DFT results

crystal  space group  system  theory  remark  smallest Si-Si bond distance in the core region [Å]  maximum Si–Si bond length at the dislocation core [Å]
cubic Si  Fd-3m  90° Shockley partial, Burgers vector 1/6⟨112⟩, line along ⟨110⟩, glide plane (111), core structure: glide set, with the single-period reconstruction, dipole array with cores 19 Å apart  r2SCAN  not checked against measurements  2.31  2.45